First-principles data

Formula; Space group; Method; Remark; Elastic Debye temperature [K]
intermetallic Ba4PtAu; C2/m, #12; r2SCAN; -; 98.13
intermetallic PtPd2Mg; P4/mmm, #123; PET-MAD-S 1.6 (machine-learned potential); -; 274.1
FePS; P2_1/c, #14; r2SCAN; -; 759.2
intermetallic OsIn3; P4_2/mnm, #136; HSE06; -; 297.6
Au3Pd7; C2/m; r2SCAN; -; 228.9
Pt3CoGe4; Pm; r2SCAN; -; 318.6
Cu6GaSb (copper gallium antimonide); Pmm2, #25; AM05; -; 333.7
intermetallic YAgCd; C2/m, #12; HSE06; doubtful: it relaxed to a cell whose proportions differ from the given one's by over 8%; 192.8